Within AM05, Cu2InAlS2TeSe in P1 (1 + 1 superlattice) is found to have a conduction-band effective mass of 0.13 m_0.

Within r2SCAN meta-GGA, Mg2Zn2SSe3 in Fmm2 (3 + 3 superlattice) is found to have a conduction-band effective mass of 0.19 m_0.

Within HSE06 hybrid DFT, SrMg2AsP in Cmme (2 + 2 superlattice) is found to have a conduction-band effective mass of 0.27 m_0.

Within HSE06 hybrid DFT, delafossite copper gallium oxide is found to have a conduction-band effective mass of 0.46 m_0.

Within DFT-LDA, In2BrCl in Pmmn (2 + 2 superlattice) (remark: doubtful) is found to have a conduction-band effective mass of 0.24 m_0.

Zn2C3 in C2/m was studied in r2SCAN meta-GGA (remark: doubtful), where its conduction-band effective mass equals 0.81 m_0.

Within r2SCAN meta-GGA, LiLuPdSi in F-43m, No. 216 is found to have a conduction-band effective mass of 0.40 m_0.

Mg₂Ag₂AsP in P4mm, No. 99 ((1+1) SL) was studied in mTASK, where its conduction-band effective mass equals 0.06 m_0.

Ag2AlGaO4 in P-3m1 (1 + 1 superlattice) was studied in r2SCAN meta-GGA, where its conduction-band effective mass equals 0.41 m_0.

Within r2SCAN meta-GGA, SiGeO4 in P21 (2 + 2 superlattice) is found to have a conduction-band effective mass of 0.55 m_0.

BeHgGe₂As₄ in I-4, No. 82 was studied in r2SCAN meta-GGA, where its conduction-band effective mass equals 0.04 m_0.

ZrS2 in R-3m was studied in rev-vdW-DF2, where its conduction-band effective mass equals 0.52 m_0.

Sc₂SeSF₂ in P4mm, No. 99 ((1+1) SL) was studied in HSE06 hybrid DFT, where its conduction-band effective mass equals 0.44 m_0.

Within r²SCAN-L, MoWO6 in P3 (1 + 1 superlattice) is found to have a conduction-band effective mass of 1.23 m_0.

BaSr₂TeS₂ in Cc, No. 9 was studied in r2SCAN meta-GGA (remark: doubtful), where its conduction-band effective mass equals 0.42 m_0.

KBiSTe in P21/m was studied in HSE06 hybrid DFT, where its conduction-band effective mass equals 0.21 m_0.

titanium dioxide in I4₁/amd, No. 141 was studied in SG4, where its conduction-band effective mass equals 0.94 m_0. Experimentally, TiO2 (anatase, I41/amd) has an electron mass of 1 m_e (smallest effective mass, slightly oxygen-deficient).

LiNbFeSn in F-43m, No. 216 was studied in r2SCAN meta-GGA, where its conduction-band effective mass equals 0.43 m_0.

B4 magnesium selenide was studied in DFT (PBEsol), where its conduction-band effective mass equals 0.19 m_0.

KNaCu₂Te₂ in P-3m1, No. 164 was studied in HSE06 hybrid DFT, where its conduction-band effective mass equals 0.15 m_0.

LaGaTeSe in Pm, No. 6 ((2+2) SL) was studied in MS-PBEl, where its conduction-band effective mass equals 0.49 m_0.

Re₂AlGaSi₂ in P2₁/m, No. 11 ((2+2) SL) was studied in HSE06 hybrid DFT (remark: doubtful), where its conduction-band effective mass equals 0.48 m_0.

MgGa2Se4 in P-42m was studied in r2SCAN meta-GGA, where its conduction-band effective mass equals 0.18 m_0.

Within r²SCAN+D3(BJ), ScHBr₂ in P6₃/mmc, No. 194 is found to have a conduction-band effective mass of 1.65 m_0.

Within r2SCAN meta-GGA, Ba₂H₂O₂BrCl in P3m1, No. 156 ((2+2) SL) is found to have a conduction-band effective mass of 0.41 m_0.

RbKAgP in Ama2 was studied in DFT (PBEsol), where its conduction-band effective mass equals 0.37 m_0.

Within MS0, In₃GaTe₂S₂ in Pm, No. 6 is found to have a conduction-band effective mass of 0.23 m_0.

Within r2SCAN meta-GGA, MgSnSb2 in I-42d is found to have a conduction-band effective mass of 0.07 m_0.

Y₂CS in R3m, No. 160 was studied in DFT (PBEsol) (remark: doubtful: the gap is so narrow that the bands may be inverted), where its conduction-band effective mass equals 0.16 m_0.

2H-gallium phosphide was studied in DFT (PBEsol), where its conduction-band effective mass equals 0.18 m_0. Experimentally, GaP (zincblende, F-43m) has an electron mass of 0.35 m_e (X minimum).

scheelite-type BaMoO4 in I41/a was studied in r2SCAN meta-GGA (remark: doubtful), where its conduction-band effective mass equals 2.51 m_0.

Within EV93, CsRbMgCdSb₂ in Pmm2, No. 25 ((1+1) SL) is found to have a conduction-band effective mass of 0.21 m_0.